DFT results

According to SevenNet-l3i5 (machine-learned potential), the (11-20) surface of w-BN [P63mc, no. 186] (7.6-Å-thick slab) has a specific surface energy of 2.00 J m-2.
At the PBEsol level, CdHg2ZnS4 [Amm2, no. 38] shows a calculated band gap E_g of 0.28 eV.
According to PBEsol, the (010) surface of WCrSi4 [C2/m] (9.4 Å film) (remark: doubtful) has a mean NN distance of 2.463 Å, a slab thickness between the outermost nuclei of 7.853 Å and a shortest interatomic contact of 2.385 Å.
According to PBE+D3, Na6AsPS8 [P-4, no. 81] has an atomic volume of 21.5 Å³/atom.